Simulation summary

We ran DFT-r2SCAN on Al_Si (site 2 of 3) in ordered Sn0.5GeSi1.5N4 [Pm] (1 of 9 replaced) and found that its M_tot per cell is 0.993 μB and its maximum spin magnetic moment on a single atom is 0.225 μB. We ran PET-OMAD-S (machine-learned potential) on a TaTe4(100) slab [P4/mcc] (13.0-Å-thick slab) and found that its γ_surf is 0.10 J/m².